Calculated properties

DFT-LDA predicts that hexagonal Al2LaP in P6222 has a D(E) averaged from about 0.4 eV below to about 0.4 eV above EF of 0.592 states/eV per atom.
WC gives Ba2YCu3O8 in P4/mmm (-2% biaxial strain in the (001) plane) a D(E) averaged from about 0.4 eV below to about 0.4 eV above EF of 0.479 states/eV per atom.
DFT (PBEsol) gives trigonal Zr3CN2 in P-3m1 a D(E) averaged from about 0.4 eV below to about 0.4 eV above EF of 0.277 states/eV per atom.
DFT (PBEsol) predicts that cubic Ni2CuO4 in Fd-3m has a D(E) averaged from about 0.4 eV below to about 0.4 eV above EF of 0.677 states/eV per atom, an electron spin polarization in an energy window around EF of 40.31 %, a GH of 45.15 GPa, a VRH Young's modulus of 126.3 GPa, a C11 of 241.5 GPa and a C12 of 190.2 GPa.
optB86b-vdW predicts that hexagonal Nb3Mn3YGe6 in P6mm (+1.6% isotropic strain within the (0001) plane) has a D(E) averaged from about 0.4 eV below to about 0.4 eV above EF of 0.519 states/eV per atom, an electron spin polarization in an energy window around EF of 6.75 % and a maximum site-projected spin moment of 2.084 μB.
DFT (PBEsol) gives monoclinic CuRhCo6Ta4 in Cm a D(E) averaged from about 0.4 eV below to about 0.4 eV above EF of 1.273 states/eV per atom, an electron spin polarization in an energy window around EF of -8.02 % and a maximum site-projected spin moment of 0.884 μB.
DFT (r2SCAN) predicts that monoclinic Al6CuNi4Pt in Pm has a D(E) averaged from about 0.4 eV below to about 0.4 eV above EF of 0.310 states/eV per atom.
SCAN gives Co3Ni2Si10 in C2/m (+3% uniaxial strain along [010], other dimensions held) a D(E) averaged from about 0.4 eV below to about 0.4 eV above EF of 0.221 states/eV per atom.